Ta2OsIr2NiZn2 (#5) by r2SCAN meta-GGA (remark: doubtful: it includes the strain energy of another functional's geometry) → energy relative to the P-4m2 order 10.39 meV/atom